| formula | symmetry | functional | remark | ΔH_f [eV/atom] |
|---|---|---|---|---|
| WMoGe2Si2 | P4mm | LDA | doubtful: it includes the strain energy of another functional's geometry | -0.3 |
| Ba2TiTaO6 | P4/mmm | PBE | - | -3.0 |
| Sn3Ge3Si2 | P3m1 | PBEsol+SOC | doubtful: it includes the strain energy of another functional's geometry | 0.1 |
| ZrWTe8 | P422 | PET-OMat-S (machine-learned potential) | - | -0.3 |